Q: What does vdW-DF3-opt2 give for Ni3Si4Ti [Pmc2_1, no. 26]?
A: The DOS within ~0.4 eV of EF is 0.443 states/eV per atom.

Task: estimate the SevenNet-0 (machine-learned potential) result for a Ti_Hg^{0} center in CdHg2Ti [P4/mmm, no. 123] (32-atom supercell, elemental reference states).
Answer: E_f -0.12 eV

Q: What does TPSS give for H6PtRb2(110) surface [Fm-3m, no. 225] (film thickness 6.0 Å)?
A: The ionization energy is 5.51 eV.

Task: estimate the LDA result for a V_In^{0} center in Au2In2Pd3 [R-3m, no. 166] (28 atoms/cell).
Answer: DOS within ~0.4 eV of EF 0.398 states/eV per atom

Q: What does rSCAN give for a Pb_Sn center (site 1 of 3) in ordered Sn0.3Ge0.6Si0.1 [Cm, no. 8] (site fraction 1/9)?
A: The DOS within ~0.4 eV of EF is 0.038 states/eV per atom.

Q: What does SevenNet-l3i5+D3(BJ) (machine-learned potential) give for Cd5S2SeTe2 [Cm, no. 8]?
A: The Hill-averaged shear modulus GH is 12.13 GPa, the VRH Young's modulus is 33.52 GPa, the largest normal-mode wavenumber at the simulation cell's Brillouin-zone center is 264.7 cm-1, the excess enthalpy over a mechanical mixture of Imm2 Cd5S3Te2 and Imm2 Cd5Se3Te2 is 0.658 meV per atom, the Voigt-Reuss-Hill Poisson ratio ν_VRH is 0.382 and the longitudinal sound speed in the polycrystalline material is 3.421 km s⁻¹.

Task: estimate the WC result for Pb substituting for Ga in a sheet of In3GaSe3S (1 in 4) (remark: doubtful: it includes the strain energy of another functional's geometry).
Answer: substitution energy 1.30 eV

Task: estimate the r²SCAN+rVV10 result for a W_Se^{0} center (next to 2 Mo and 1 V) in Mo2Se8VW [Pmm2, no. 25] (24-atom supercell, elemental reference states).
Answer: E_f 4.27 eV

Q: What does HISS give for the (100) surface of LaCoSb2 [P4/nmm] (6.5 Å film) (remark: doubtful: it includes the strain energy of another functional's geometry)?
A: The surface energy is 0.89 J/m².

Task: estimate the rMS-RPBEl result for an In_Tl center in CHf2Tl MAX phase (site fraction 1/8) (remark: doubtful: it includes the strain energy of another functional's geometry).
Answer: substitution energy -0.27 eV

Q: What does HSEsol give for NiPt2(001) surface [I4/mmm, no. 139] (film thickness 11.0 Å)?
A: The calculated energy gap is 0.00 eV.

Task: estimate the r2SCAN result for substitutional vanadium on the Mn site in B2MnRh5Sc2 [P4/mbm, no. 127] (site fraction 1/4) (remark: not the ground state).
Answer: substitution energy 0.11 eV

Task: estimate the r2SCAN result for Ir2Ti2Y(100) surface [I4/mmm, no. 139] (film thickness 6.3 Å).
Answer: average nearest-neighbor distance 2.567 angstrom, slab thickness d between the centres of the outermost atoms 4.174 angstrom and minimum atomic pair distance r_min 2.381 angstrom

Q: What does r2SCAN give for a Zr_Ti center (site 2 of 3) in C4Ti7V [R3m, no. 160] (with 14.3% zirconium)?
A: The lattice constant a is 6.140 angstrom, the length of lattice vector c is 14.99 angstrom, the ⟨d⟩ from the doped site to its 3 NNs is 2.259 angstrom and the change in cell volume per atom is 4.269 %.

Q: What does r²SCAN+SOC give for Ag4Cu3(100) surface [C2/m, no. 12] (film thickness 9.4 Å)?
A: The surface energy is 1.18 J/m².

Q: What does PBEsol give for In2Lu6OS11 [P1, no. 1]?
A: The average electron effective mass is 0.94 m_e.

Task: estimate the r2SCAN result for Hf4GaSnN2 [P-6m2].
Answer: lattice constant a 3.225 angstrom, length of lattice vector c 14.20 angstrom, density ρ 12.09 g cm⁻³, average nearest-neighbor distance 2.421 angstrom and minimum atomic pair distance r_min 2.235 angstrom

Q: What does HSE06 give for C2N2NbTi3(11-20) surface [R3m, no. 160] (film thickness 7.6 Å) (remark: doubtful: it includes the strain energy of another functional's geometry)?
A: The surface energy is 3.18 J/m².

Q: What does HSE12s give for Hf5ZrCo2 [Cm]?
A: The DOS within ~0.4 eV of EF is 0.837 states/eV per atom and the excess enthalpy over a mechanical mixture of Cmcm Zr3Co and Cmcm Hf3Co is -1.571 meV per atom.

Q: What does PET-OMAD-S (machine-learned potential) give for Al3AuSc2 [P6_3/mmc, no. 194]?
A: The ΔHf is -0.65 eV/atom.

Q: What does r2SCAN give for Al5Fe2Ti(100) surface [I4/mmm, no. 139] (film thickness 3.9 Å)?
A: The surface energy is 1.81 J/m².

Q: What does rVV10 give for a Cl_Se center (site 1 of 4) in Se8Sn3Zr [P-1, no. 2] (site fraction 1/16)?
A: The DOS within ~0.4 eV of EF is 0.234 states/eV per atom.

Task: estimate the LAK result for a H_i^{0} center in AlCr [P4/nmm, no. 129] (32 atoms/cell).
Answer: DOS within ~0.4 eV of EF 0.421 states/eV per atom

Q: What does r2SCAN give for the (11-20) surface of LaSF [P-6m2] (4.1 Å film)?
A: The ionization energy is 6.97 eV.